Simulation summary

| Formula | Case | Theory | Remark | Energy of the transition state relative to the gas-phase reactant [eV] |
|---|---|---|---|---|
| reaction Ru(cod)(CO)3* → Ru(cod)(CO)2* + CO* on Ru(0001) precovered with 7.5 NH per nm² | 1.59 nm² cell, cod: 1,5-cyclooctadiene | RPBE//rev-vdW-DF2 | the layer has a lower arrangement that the search missed | 0.15 |